DFT results

Mg in an interstitial position (Mgᵢ) in rhombohedral bismuth(III) selenide was studied in DD-RSH-CAM, where its r_min(Mg–Se), charge state q = +2 equals 2.72 angstrom.